Simulation summary

| Compound | Space group | System | Functional | Result |
|---|---|---|---|---|
| Li2NiAl2O5 | Cm | - | DFT (r2SCAN) | shear modulus μ 124 GPa; Young's modulus of elasticity 301 GPa |
| MgVO3 | I41/amd | - | r2SCAN+U | ΔHf -2.75 eV atom⁻¹ |
| RbZnIn2P3 | Ama2 | - | hybrid DFT (HSE06) | calculated Eg (direct) 1.19 eV |
| NbKrBr5 | P-1 | non-spin-polarized | r2SCAN+rVV10 | calculated density 4.21 g/cm³; atomization energy per atom 2.90 eV atom⁻¹ |
| Li2PtIn | F-43m | - | DFT (r2SCAN) | net magnetization 0.00 Bohr magnetons per atom |
| Sb2O3 | Ama2 | - | DFT (PBE) | net magnetization 0.00 Bohr magnetons per atom |
| CsTaF6 | R-3 | - | an optimally tuned hybrid (PBE-based) | tuned short-range exact-exchange admixture 42.5 %; Wannier spread Ω of the orbital used for tuning 0.62 Å² |
| ordered PdCd0.5Zn0.5 | I4/mmm | non-spin-polarized | DFT (r2SCAN) | ΔHf -0.48 eV atom⁻¹ |
| HgBeF4 | Fddd | - | r2SCAN+rVV10 | shear modulus μ 19 GPa; Young's modulus of elasticity 53 GPa |
| La10Te9 | P4/m | - | r2SCAN+rVV10 | net magnetization 0.00 Bohr magnetons per atom |
| ordered Sr0.5Ca0.5F2 | P-6 | - | DFT (r2SCAN) | ΔHf -4.20 eV atom⁻¹ |
| CsRuSe2 | C2/m | - | DFT (r2SCAN) | ΔHf -0.73 eV atom⁻¹ |